Calculated properties

GGA-PBEsol predicts that the (001) facet of FeMoSi2 (space group P21, monoclinic) (film 14.0 angstroms in thickness) has a total magnetic moment per atom of 0.25 μ_B/atom.
GGA-PBEsol predicts that the (110) surface of CoCuAl2 (space group P4/mmm) (4.0 Å film) (remark: doubtful) has a total magnetic moment per atom of 0.17 μ_B/atom.